A tin substitutional paired with a cobalt interstitial defect in c-silicon (charge +1, spin 1, about C2v symmetry, nucleus: Co with 9 Si at 2.40 to 2.77 Å and 1 Sn at 2.85 Å, part of the defect and with the most spin) was studied in HSE06 hybrid DFT (remark: transition-metal guests' couplings missed their lab check; the orbital term is left out, and may be large), where its principal ⁵⁹Co hyperfine value (smallest in size) equals -118 MHz, its principal ⁵⁹Co hyperfine value (middle in size) equals -119 MHz, its principal ⁵⁹Co hyperfine value (largest in size) equals -122 MHz and its core-polarization part of the isotropic ⁵⁹Co hyperfine coupling equals -229 MHz.